[r2SCAN+U] Y2CoPdO6 (P21/c): Y RMS displacement per axis at 0 K = 0.036 angstrom, Co RMS displacement per axis at 0 K = 0.038 angstrom, Pd RMS displacement per axis at 0 K = 0.029 angstrom, O RMS displacement per axis at 0 K = 0.055 angstrom
[r²SCAN] MnScSi (P-62m, #189): Sc RMS displacement per axis at 0 K = 0.045 angstrom, Mn RMS displacement per axis at 0 K = 0.043 angstrom, Si RMS displacement per axis at 0 K = 0.049 angstrom
[r²SCAN] Au3In (Pmmn): Au RMS displacement per axis at 0 K = 0.041 angstrom, In RMS displacement per axis at 0 K = 0.042 angstrom
[r2SCAN+U] CoMg6O8Zn (P4/mmm, #123): Mg RMS displacement per axis at 0 K = 0.047 angstrom, Zn RMS displacement per axis at 0 K = 0.039 angstrom, Co RMS displacement per axis at 0 K = 0.038 angstrom, O RMS displacement per axis at 0 K = 0.052 angstrom
[r2SCAN+rVV10] BaOTeZn (P6_3mc, #186): Ba RMS displacement per axis at 0 K = 0.039 angstrom, Zn RMS displacement per axis at 0 K = 0.048 angstrom, O RMS displacement per axis at 0 K = 0.062 angstrom, Te RMS displacement per axis at 0 K = 0.039 angstrom
[r²SCAN] scheelite-type KTcO4 (I41/a): K RMS displacement per axis at 0 K = 0.063 angstrom, Tc RMS displacement per axis at 0 K = 0.043 angstrom, O RMS displacement per axis at 0 K = 0.073 angstrom
[r2SCAN+U] CoGaCrO4 (P4122): Co RMS displacement per axis at 0 K = 0.039 angstrom, Ga RMS displacement per axis at 0 K = 0.035 angstrom, Cr RMS displacement per axis at 0 K = 0.035 angstrom, O RMS displacement per axis at 0 K = 0.050 angstrom
[r2SCAN+U] ErMn2O5 (Pbam, #55): Er RMS displacement per axis at 0 K = 0.029 angstrom, Mn RMS displacement per axis at 0 K = 0.035 angstrom, O RMS displacement per axis at 0 K = 0.052 angstrom